DFT results

| Crystal | Symmetry | System | Functional | Magnetic moment [Bohr magnetons per atom] |
|---|---|---|---|---|
| UIrSi (uranium iridium silicide) | Pnma | under biaxial strain of +1.5% in the (001) plane, other dimensions fixed | GGA-PBEsol | 0.36 |
| Fe-Al compound Fe₅Al₃ | Im-3m | under biaxial strain of +2% in the (001) plane, other dimensions fixed | r²SCAN | 1.55 |